DFT results

ZnNi2Sc (#123), cell parameters taken from TiNi2Zn by DFT-LDA => DOS within ~0.2 eV of EF 0.475 states/eV per atom, ⟨vF⟩ 4.546 10⁵ m/s, modulus of rigidity (Hill average) 57.44 GPa, Hill-averaged Young's modulus 158.4 GPa, elastic tensor component C11 244.7 GPa, elastic tensor component C12 217.4 GPa